- Mg3Zn3SSe5 (Cm, monoclinic), 2 + 2 superlattice: PET-MAD-S 1.6 (machine-learned potential) volume 23.9 Å³/atom